First-principles data

crystal	space group	system	theory	remark	result
pair of neutral Cu and Cs atoms in vacuum	-	lowest-energy state found, with respect to the isolated atoms	scalar-relativistic CCSD(T)	not checked against measurements	interatomic potential at 1.4 Å 27.71 eV; interatomic potential at 1.5 Å 17.99 eV; interatomic potential at 1.6 Å 11.57 eV; interatomic potential at 1.8 Å 4.505 eV; interatomic potential at 2 Å 1.370 eV; interatomic potential at 2.2 Å -0.114 eV
substitutional As at the Al site 2.5 Å below the Al/Sc-terminated Al3Sc(111) surface	-	-	r2SCAN+rVV10 on rescaled rev-vdW-DF2 geometries	the same calculation in rev-vdW-DF2 missed its lab check on pure metals	formation energy of substitutional As at the Al site relative to AsH3(g) − 3/2 H2(g) and Al(s) -0.96 eV; energy of the impurity at this site relative to the same kind of site 4.9 Å deep (negative means more stable here) -0.30 eV
gallium(III) nitride	-	substitutional Bi on the Ga site (Bi(Ga)), neutral charge state, isotropic average	HSE06 (partly with r2SCAN force constants) + T-matrix and Boltzmann transport	the same calculation in r2SCAN missed its lab check	lattice heat conductivity for 1 × 10¹⁷ defects per cubic centimetre at room temperature 236 W/m·K; κL at room temperature with 1 × 10¹⁸ defects/cm³ 219 W/m·K; phononic thermal conductivity at room temperature with 1 × 10¹⁹ defects per cubic centimetre 168 W/m·K; lattice thermal conductivity (LTC) with 1 × 10^20 defects/cm^3 at room temperature 78.0 W/m·K
monoclinic gallia	C2/m	β-Ga2O3 prototype, lattice parameters b < c < a, monoclinic angle β = 104°, equal biaxial tensile strains in (100), σ⊥ = 0	PBEsol	-	mean in-plane Cauchy stress at a biaxial strain of 0.8% 1.82 GPa; mean in-plane Cauchy stress at a biaxial strain of 2% 4.45 GPa; mean in-plane Cauchy stress at a biaxial strain of 4% 8.54 GPa; mean in-plane Cauchy stress at a biaxial strain of 6% 12.1 GPa
bare Ru(0001)	-	ordered monolayer of the carboxylic acid C12H24O2 (R-COOH → RCOO* + ½ H2, R = undecyl)	BEEF-vdW on rev-vdW-DF2 geometries	this kind of calculation missed its lab check	packing density with the lowest energy per molecule among 3.97, 4.54 and 5.29 5.29 molecules/nm²
reaction AlH(N(CH3)3)* → Al(N(CH3)3)* + H* on Al-terminated γ-TiAl(110)	-	-	rev-vdW-DF2	this method missed its lab check	Ea from the adsorbed reactant 0.20 eV
cyclo[C(CH2CH3)CH2CH2CH2CH] on Ru/Si-terminated CsCl-type RuSi(110)	-	-	r2SCAN+rVV10//rev-vdW-DF2	the same calculation in rev-vdW-DF2 missed its lab check	adsorption energy E_ads (negative = bound) -1.03 eV; energy of formation from CH4(g) and H2(g) 5.62 eV
InGaZnO4 with an amorphous structure	-	O atom (neighbours Ga at 1.88 Å (which has 4 O), Zn at 1.97 Å (4 O), In at 2.06 Å (4 O); 2.78 Å from the defect) at an O vacancy (charge +2; the missing O was bonded to 3 In and 1 Ga; nearest metals Ga at 2.1 Å, In at 2.3 Å, In at 2.4 Å, In at 2.5 Å and Zn at 3.1 Å)	HSE06 on r2SCAN geometries	such values missed their lab check; a learned potential made the glass; includes a lasting rearrangement of the glass; the sign means little, as η is near 1	C_Q (e²qQ/h) of ¹⁷O -4.11 MHz; asymmetry ηQ of the quadrupole coupling tensor 0.89
gas-phase reaction RuO4 + cyclo[NHSiH2NHSiH2] → RuO3(cyclo[NSiH2NHSiH2])(OH)	-	second reactant: a molecular model of a silazane ring of two Si; surface modeled: silicon nitride	CCSD(T)//ωB97X-D3(BJ)	not checked against measurements; a structure keeps a stray imaginary mode; a species has a lower, rearranged form	enthalpy of reaction at 298 K 89.0 kJ mol⁻¹
hexagonal Laves phase MgIr2	-	r2SCAN-optimized geometry	HSE06	-	⟨vF⟩ 5.80 ×10⁵ m/s
gas-phase reaction Rh(C5Me5)(chd) + H2 → RhH(chd) + C5Me5H	-	chd: 1,3-cyclohexadiene	transition-state theory on PBE0-D3(BJ)	not checked against measurements; the saddle lies below the separated products; oxidative addition wasn't searched	log10 of the reaction frequency per molecule (s⁻¹) in 100 Pa of co-reactant at 200 °C -15.8; log10 of the reaction frequency per molecule (s⁻¹) in 100 Pa of co-reactant at 300 °C -11.7; log10 of the reaction frequency per molecule (s⁻¹) in 100 Pa of co-reactant at 400 °C -9.4
amorphous Si3N4	-	reaction Si-N + NH3 → Si-NH2 + H-N of one molecule with one Si-N bond, at one 1.65 Å bond picked for a low transition state and for a low product, with the attacked Si bonded to 4 N, and the leaving N to 3 Si at angles of 118° and 132° to the bond	PBE0-D3(BJ) on r2SCAN+rVV10 geometries	not checked against measurements; a learned potential made the glass	pre-reactive complex energy relative to the separated reactants (free molecule and empty glass) -0.92 eV
O-terminated TiN(111) with 1 ML O on the sites of the next N layer and H on 1/3 of the O atoms	-	reaction O-H* + RuO4 → O* and (RuO4·H)*, cell footprint 0.93 nm²	RPBE//r2SCAN+rVV10	not checked against measurements	ΔEr for forming the adsorbed products from the non-interacting reactants -3.25 eV
pair of neutral Sc and Mo atoms in vacuum	-	lowest-energy state found, with respect to the isolated atoms	scalar-relativistic r2SCAN	not checked against measurements	interatomic potential at 0.25 Å 9243.8 eV; interatomic potential at 0.3 Å 6140.0 eV; interatomic potential at 0.35 Å 4181.9 eV; interatomic potential at 0.4 Å 2893.3 eV; interatomic potential at 0.45 Å 2074.6 eV; interatomic potential at 0.5 Å 1528.3 eV
BHBr2 on Mo(111)	-	-	RPBE//rev-vdW-DF2	the same calculation in rev-vdW-DF2 missed its lab check	adsorption energy E_ads (negative = bound) -1.97 eV; ΔE_form with HBr, BH3 and H2 gases as the energy reference -3.39 eV
fourth transition state in the aqueous cleavage of the Si-N bond of SiF3-N(SiH3)2 (a cluster model of silicon nitride) by two HF	-	3 further explicit waters, etchant at 1 mol/L, its parts already together, associative path; at this point: Si-N breaks and 2 H transfers	ωB97M-V/SMD//B3LYP-D4	-	bond order (Wiberg) of the Si–N linkage to the departing fragment 0.07; net atomic charge of the silicon centre from intrinsic atomic orbitals 2.04 e; IAO partial charge of the leaving nitrogen atom -1.16 e
cleavage of fluorine from surface-bound TiF2, with TiF and F both staying adsorbed, on C54-TiSi2(111) terminated by silicon	-	-	harmonic transition-state theory on r2SCAN+rVV10//rev-vdW-DF2	the same calculation in rev-vdW-DF2 missed its lab check on barriers	log10 of the forward rate constant in s⁻¹ at 200 °C 7.8; log10 of the forward rate constant in s⁻¹ at 300 °C 8.6; log10 of the forward rate constant in s⁻¹ at 400 °C 9.1; log₁₀(k_−1/s⁻¹), reverse step, per site with θ = 1 for each reacting adsorbate, T = 300 °C 9.5
acetic acid adsorbed on clean Cu(100)	-	molecularly adsorbed at 0.99 per nm²	r2SCAN+rVV10	-	Bader net charge on the adsorbed molecule or its fragments -0.04 e; ΔWF on adsorption -0.94 eV
MgCl2(10-14) slab	-	top Mg atom (originally bonded to 5 Cl) carrying 1 PEt3, simulation cell with a 1.56 nm² cross-section parallel to the surface	r2SCAN+rVV10	-	Mg Bader charge 1.72 e; total ligand charge by Bader partitioning 0.04 e; displacement of the Mg atom toward the vacuum 0.29 angstrom; smallest bond length linking the magnesium atom to the surface 2.44 angstrom; number of surface bonds retained by the Mg atom 5
CaF2	Fm-3m	interstitial W	DD-RSH-CAM	a lower state may be missing; spin-orbit coupling matters here, and is left out; less sure for a partly filled d or f shell; the host's gap may be too wide; this method missed its lab check	ε(+1/0) − Ev 10.72 eV; Ec − ε(+1/0) 2.62 eV
amorphous multicomponent oxide with In, Ga and Zn cations in a mole ratio of 2:1:2	-	Ga atom (bonded to 4 O; 3.61 Å from the defect) at interstitial H (charge -1; as H on metal; nearest metals Zn at 1.7 Å, In at 1.8 Å, In at 2.4 Å, In at 3.1 Å and Zn at 3.6 Å)	LAK on r2SCAN geometries	such values missed their lab check; a learned potential made the glass; usually not the lowest form at this charge	C_Q (e²qQ/h) of ⁷¹Ga 21.4 MHz
gas-phase reaction SiCl3(NiPr2) → SiHCl3 + iPrN=CMe2	-	-	transition-state theory on ωB97M-V//PBE0-D3(BJ)	not checked against measurements	log10 of the first-order rate coefficient at the high-pressure limit, in s⁻¹, at 200 °C -17.4; log10 of the first-order rate coefficient at the high-pressure limit, in s⁻¹, at 300 °C -12.1; log10 of the first-order rate coefficient at the high-pressure limit, in s⁻¹, at 400 °C -8.3
amorphous multicomponent oxide with In, Ga and Zn cations in a mole ratio of 1:1:2	-	metal with a share of the trapped electrons at interstitial H (charge -1; with two electrons trapped on metals)	LAK ΔSCF on r2SCAN geometries	not checked against measurements; a learned potential made the glass; without the cell's charged background, about 0.2 eV higher per unit of positive charge; some sites may ionize in a larger cell; some sites include a lasting rearrangement of the glass; most sites are probably less stable than at charge +1	mean Zn 2p core-level binding-energy shift over 8 Zn sites (relative to the Zn mean in the defect-free film) 0.00 eV; ΔEB(Zn 2p) relative to the Zn average in the defect-free film (minimum of 8 Zn sites) -0.30 eV; Zn 2p BE shift vs. the defect-free film's Zn mean (highest of 8 sites occupied by Zn) 0.28 eV
amorphous multicomponent oxide with In, Ga and Zn cations in a mole ratio of 2:1:3	-	O atom (bonded to 2 In and 2 Zn at 1.90 to 2.25 Å), defect-free quenched configuration #1	HSE06 on r2SCAN geometries	such values missed their lab check; a learned potential made the glass	C_Q (e²qQ/h) of ¹⁷O 1.40 MHz
titanium adsorption system on fcc rhodium (111) with one adsorbed atom per cell	-	cell cross-section parallel to the surface: 100 Å²	LAK + Boltzmann transport	the same calculation in r2SCAN missed its lab check	fraction of drift momentum lost in surface scattering, 1 - p (0 if specular) 0.813; (ρ_film − ρ0)·t/2 for a thick film with two identical surfaces 4.21 μΩ cm nm; per-defect diffuse scattering cross section 15.9 Å²; defect contribution to resistivity times film thickness, relative to the clean surface and normalized to 1 defect/nm² 0.82 μΩ cm nm
amorphous multicomponent oxide with In, Ga and Zn cations in a mole ratio of 3:1:2	-	In atom (bonded to 5 O at 2.07 to 2.26 Å), defect-free quenched configuration #4	r2SCAN with semicore states	such values missed their lab check, which had only other elements; a learned potential made the glass	indium-115 quadrupolar coupling C_Q 368 MHz
gas-phase dissociative electron attachment e⁻ + MoO2(OiPr) → MoO(OiPr)⁻ + O	-	-	ωB97M-V//ωB97X-D3(BJ)	not checked against measurements	thermochemical threshold at 0 K 5.15 eV
[TaO(C6H4NO2)(OH)2(H2O)] species in an aqueous medium	-	distorted octahedral, singlet, ligand bound by 1 carboxyl O and 1 ring N; ligand, in any protonation state: picolinate	ωB97M-V/SMD//B3LYP-D4 with no outer waters	-	Ta-O(carboxyl) bond order (Wiberg) 0.50; Ta–N(ring) WBI 0.35; WBI for the terminal Ta–oxo bond 1.74; tantalum–hydroxo Wiberg bond order (WBO) 0.86; Wiberg index of the tantalum–water bond 0.20
Hf(OMe)4 adsorbed on bare W(110)	-	molecularly adsorbed at 0.88 per nm²	r2SCAN+rVV10	-	shortest Hf-W bond length between adsorbate and surface 2.76 angstrom; shortest O-W bond length between adsorbate and surface 2.09 angstrom; maximum adsorption-induced Hf–O bond length change 0.217 angstrom; maximum adsorption-induced C–O bond length change 0.032 angstrom
cubic germanium	Fd-3m	Ge PKA, coordination 4 Ge, 144-atom box, 0 K, recoil angle ≈3° to [100] and 52° to a PKA-to-neighbor bond vector, impact parameter b = 1.9 Å for Ge 1.5 Å ahead	r2SCAN molecular dynamics	-	peak kinetic energy of the most energetic secondary recoil for a primary recoil of 17.2 eV 2.8 eV
reaction Co(CO)3(NO)(g) + Al(CH3)3(g) → CoAl(s) + HCN(g) + 4 CO(g) + 2 H2(g) + CH4(g)	-	-	rev-vdW-DF2	this method missed its lab check, putting depositions too far uphill	reaction energy without zero-point or thermal corrections 2.39 eV; ΔG_rxn (200 °C, each gas at 1 bar) -1.67 eV; ΔG_rxn (300 °C, each gas at 1 bar) -2.40 eV; ΔG_rxn (400 °C, each gas at 1 bar) -3.12 eV
hexagonal cobalt	P63/mmc	unsupported Ø 0.56 nm nanowire with [10-10] axial orientation, made, 10 atoms/cell	RPBE on rescaled PBEsol geometries	a lower magnetic state may have been missed	density of states at the Fermi level 1.13 states/(eV atom)